{"formula": "brannerite-type zinc metavanadate", "case": "+2% strain along the [001] axis, no transverse cell relaxation", "xc": "GGA-PBEsol", "remark": "doubtful", "electron band mass [m₀]": 1.71}
{"formula": "MnFeV3O10", "sg": "C2/m", "xc": "PBE+U", "enthalpy of formation [eV atom⁻¹]": -2.1}